At the RPBE level, the (11-20) facet of AlHf (P-6m2, #187) (thickness t = 10.7 Å) (remark: doubtful: it includes the strain energy of another functional's geometry) shows a surface formation energy of 1.28 J m⁻².
According to WC, the (110) surface of TiCrN2 (P4/mmm) (8.4 Å film) (remark: doubtful: it includes the strain energy of another functional's geometry) has a surface formation energy of 1.46 J m⁻².
In the lab, SiO2 (amorphous) shows an ionisation energy of 9.4 eV. At the DFT-PBEsol level, the (1 0 0) facet of α-cristobalite SiO2 (thickness t = 5.0 Å) shows an E_vac − E_VBM of 8.57 eV.
According to DFT (LDA), chlorine on the sulfur site in MoTaS2Se2 (P-6m2, #187) (substituted fraction x = 1/8) has a DOS within ~0.4 eV of E_F of 0.297 states/eV per atom.
Measurements on Ti2N (I41/amd) find a = 4.14, c = 8.805 Å (α, tetragonal). Measurements on Ti2N (P42/mnm) find a density of 4.91 g/cm³ (X-ray density). At the DFT-PBEsol level, delta′-Ti2N shows a cell parameter a of 4.108 Å, a c-axis lattice parameter of 8.775 Å, a crystallographic density D_x of 4.922 g cm⁻³, a mean NN distance of 2.031 Å and a smallest interatomic separation of 2.031 Å.
At the DFT-PBEsol level, a neutral Pt vacancy (4-fold site) in CoPt3O6 (Cmmm) (30-atom cell) (remark: not the ground state; doubtful: the moment doesn't fit the electron count, so bands are partly filled on this k-mesh) shows a computed occupied-unoccupied gap of 0.000 eV.
At the DFT (LDA) level, phosphorus on the carbon site in zinc-blende SiC (substituted fraction x = 1/16) (remark: doubtful: it includes the strain energy of another functional's geometry) shows a substitution energy of 1.93 eV.
At the DFT-PBE level, aluminum on the hafnium site in PtHfS2Se2 (Imm2, #44) (substituted fraction x = 1/4) shows a substitution energy of 2.02 eV.
According to DFT (LDA), Pb4Sn2S4TeSe (Amm2) (remark: doubtful: it includes the strain energy of another functional's geometry) has an energy of mixing ΔE_mix (reference states: Pb2SnS2Te and Pb2SnS2Se, both in space group I4mm) of 10.65 meV/atom.
According to PBE+D3, a neutral arsenic vacancy (site 4 of 6) in Ga5InAs6 (P1, #1) (24-atom supercell, elemental reference states) (remark: doubtful: it includes the strain energy of another functional's geometry) has a defect formation energy of 3.00 eV.
As measured, GaTe (C2/m) has a formation enthalpy of -78.8 kJ/mol, or -0.40835 eV/atom (298 K, calorimetry). At the DFT-PBE level, GaTe (I4/mcm) shows a formation energy of -0.24 eV per atom.
At the DFT-PBE level, Hf substituting for Ti (site 1 of 2) in Ti3TaSi8 (Cm) (1 in 6) shows a DOS within ~0.4 eV of E_F of 0.337 states/eV per atom.